Calculated properties

r2SCAN molecular dynamics gives the recoil ejection of AlF from the surface of fluorinated α-Al2O3(1-102), with 8.2 terminal F and 8.2 bridging F per nm² (kick along the outward normal to the group AlF as a whole, which has 3 Al-O and 2 Al-F bonds to the surface and whose Al lies 1.57 Å below the highest atom, 1.22 nm² cell at 0 K, one trajectory after a recoil of 15.79 eV) a F_restoring on AlF at t = 58.6 fs of 1.04 eV/Å, a F_restoring on AlF at t = 70.55 fs of 0.80 eV/Å, a F_restoring on AlF at t = 83.02 fs of 0.67 eV/Å and a F_restoring on AlF at t = 95.68 fs of 0.55 eV/Å.